Simulation summary

Calculations on RuAuZn2 (P4/mmm) with PBEsol yield a directionally averaged resistivity–mean free path product of 11.81 10⁻¹⁶ Ω m², an in-plane ρλ product of 9.781 10⁻¹⁶ Ω m², a ρλ product along [001] of 20.22 10⁻¹⁶ Ω m², a Poisson's ratio νH in the Hill approximation of 0.321, a longitudinal sound velocity vl (polycrystalline) of 4.707 km/s and a transverse sound velocity vt of the polycrystalline aggregate of 2.417 km/s.
With PBEsol, we obtain for YNi2Zn (R-3m) a directionally averaged resistivity–mean free path product of 10.81 10⁻¹⁶ Ω m², an in-plane ρλ product of 8.691 10⁻¹⁶ Ω m², a ρλ product along [001] of 21.07 10⁻¹⁶ Ω m², a Poisson's ratio νH in the Hill approximation of 0.315, a longitudinal sound velocity vl (polycrystalline) of 4.690 km/s and a transverse sound velocity vt of the polycrystalline aggregate of 2.439 km/s.
Calculations on Zr2WRh (P4/mmm) with PBEsol yield a directionally averaged resistivity–mean free path product of 11.32 10⁻¹⁶ Ω m², an in-plane ρλ product of 10.39 10⁻¹⁶ Ω m², a ρλ product along [001] of 13.80 10⁻¹⁶ Ω m², a Poisson's ratio νH in the Hill approximation of 0.350, a longitudinal sound velocity vl (polycrystalline) of 4.883 km/s and a transverse sound velocity vt of the polycrystalline aggregate of 2.346 km/s.
Calculations on LaAgPdIn (R3m) with PBEsol yield a directionally averaged resistivity–mean free path product of 12.10 10⁻¹⁶ Ω m², an in-plane ρλ product of 10.29 10⁻¹⁶ Ω m², a ρλ product along [001] of 18.67 10⁻¹⁶ Ω m², a Poisson's ratio νH in the Hill approximation of 0.335, a longitudinal sound velocity vl (polycrystalline) of 3.460 km/s and a transverse sound velocity vt of the polycrystalline aggregate of 1.724 km/s.